DFT results

Zr8C3N4 (C2/m)
functional: PBEsol
density of states within about 0.4 eV of the Fermi level: 0.259 states/eV per atom

Ba3YHf2O9 (P-3m1)
functional: HISS+SOC
density of states within about 0.4 eV of the Fermi level: 0.505 states/eV per atom

Pd6Au5Ag (P2/m)
functional: HSE06
density of states within about 0.4 eV of the Fermi level: 0.417 states/eV per atom

ZrIr2Ni (P4/mmm), Co on the Ni site, substituted fraction x = 1/8
functional: HSE06
density of states within about 0.4 eV of the Fermi level: 0.525 states/eV per atom

ScAgCuIn (F-43m), Pt on the Cu site, substituted fraction x = 1/8
functional: PBEsol
density of states within about 0.4 eV of the Fermi level: 0.407 states/eV per atom

Ge7SiC4 (P3m1)
functional: rev-vdW-DF2
density of states within about 0.4 eV of the Fermi level: 0.181 states/eV per atom

hcp Ag, substitutional Li, substituted fraction x = 1/36
functional: AM05
density of states within about 0.4 eV of the Fermi level: 0.287 states/eV per atom

Sr4SbP2 (I-42d), Ge on the Sb site, substituted fraction x = 1/4
functional: optB88-vdW
density of states within about 0.4 eV of the Fermi level: 0.723 states/eV per atom

δ-AuSn, Pt on the Au site, substituted fraction x = 1/16
functional: HSEsol
density of states within about 0.4 eV of the Fermi level: 0.292 states/eV per atom

NbPd9Al2 (P4/mmm)
functional: HSE06
density of states within about 0.4 eV of the Fermi level: 0.278 states/eV per atom

Y6PSe3S2 (C2/m), neutral N interstitial defect, 36-atom host supercell
functional: HISS
density of states within about 0.4 eV of the Fermi level: 0.264 states/eV per atom

Hf3B2Bi (P63/mmc), neutral Hf self-interstitial, 36-atom host supercell
functional: HSEsol
density of states within about 0.4 eV of the Fermi level: 0.333 states/eV per atom

VRuFePt (Pmmm), Pd on the Pt site, substituted fraction x = 1/8
functional: r²SCAN+rVV10
remark: doubtful
density of states within about 0.4 eV of the Fermi level: 0.733 states/eV per atom
spin polarisation near the Fermi level: -44.93 %
net spin moment of the cell: 20.05 μB
largest spin moment on one atom: 3.151 μB

Ta14WMo (P4/mmm), neutral O interstitial, 32-atom cell
functional: HISS
density of states within about 0.4 eV of the Fermi level: 0.817 states/eV per atom

PtAu2 (P-3m1), neutral C interstitial, 27-atom cell
functional: PBEsol
density of states within about 0.4 eV of the Fermi level: 0.428 states/eV per atom

ZrPtGa (P-62c)
functional: r2SCAN
density of states within about 0.4 eV of the Fermi level: 0.345 states/eV per atom

Ta3NbMo4 (P4/mmm), vanadium on the Nb site, substituted fraction x = 1/4
functional: r2SCAN
density of states within about 0.4 eV of the Fermi level: 0.719 states/eV per atom

AuAg2In (I4/mmm), Ni on the Ag site, substituted fraction x = 1/18
functional: r2SCAN
density of states within about 0.4 eV of the Fermi level: 0.301 states/eV per atom

Hf9In2Al (P4/mmm), neutral Al-on-In antisite defect, 24-atom host supercell
functional: HSEsol
density of states within about 0.4 eV of the Fermi level: 0.665 states/eV per atom

Y6As2Sb3Bi (P-1), neutral Bi-on-Sb antisite defect (site 1 of 2), 36-atom host supercell
functional: OFR2
density of states within about 0.4 eV of the Fermi level: 0.136 states/eV per atom

Ba4CoNi3Ga8 (Cm)
functional: PBEsol
density of states within about 0.4 eV of the Fermi level: 0.634 states/eV per atom
energy of mixing from BaNiGa2 and BaCoGa2 in the Cmcm structure: -0.502 meV/atom

Sc2V2GeSi (P4mm)
functional: r²SCAN+D3(BJ)-ATM
density of states within about 0.4 eV of the Fermi level: 0.616 states/eV per atom
spin polarisation near the Fermi level: 11.78 %
largest spin moment on one atom: 0.262 μB

Nb4O5 (P42/nmc), C on the O site (site 2 of 2), substituted fraction x = 1/20
functional: BEEF-vdW
density of states within about 0.4 eV of the Fermi level: 0.397 states/eV per atom

HfIrRhSn (I-4m2), neutral vacant Hf site, 32-atom host supercell
functional: r2SCAN
remark: doubtful
density of states within about 0.4 eV of the Fermi level: 0.305 states/eV per atom

Hf6PdIn2 (P-62m), neutral H interstitial, 27-atom cell
functional: TM
density of states within about 0.4 eV of the Fermi level: 0.870 states/eV per atom

Hf2Ti3VN6 (Pm)
functional: HSE06
density of states within about 0.4 eV of the Fermi level: 0.245 states/eV per atom
spin polarisation near the Fermi level: -8.43 %
largest spin moment on one atom: 2.044 μB

RuCo5Ni4 (Pm)
functional: r2SCAN
density of states within about 0.4 eV of the Fermi level: 0.742 states/eV per atom
spin polarisation near the Fermi level: -51.60 %
largest spin moment on one atom: 1.992 μB

La2Au4GaSi3 (C222)
functional: PBEsol
density of states within about 0.4 eV of the Fermi level: 0.360 states/eV per atom

HfWTi2O8 (C222), neutral vacant Ti site, 36-atom host supercell
functional: r2SCAN
density of states within about 0.4 eV of the Fermi level: 0.197 states/eV per atom
spin polarisation near the Fermi level: 43.55 %
net spin moment of the cell: 1.83 μB
largest spin moment on one atom: 0.420 μB

CaIrPtSi2 (Cmme), Ru on the Ir site, substituted fraction x = 1/6
functional: HSE06
density of states within about 0.4 eV of the Fermi level: 0.305 states/eV per atom

BaCa2Au2 (Cmc21)
functional: HSE12s
density of states within about 0.4 eV of the Fermi level: 0.608 states/eV per atom

CrPd6In (P4/mmm)
functional: PBEsol
density of states within about 0.4 eV of the Fermi level: 0.934 states/eV per atom
largest spin moment on one atom: 2.791 μB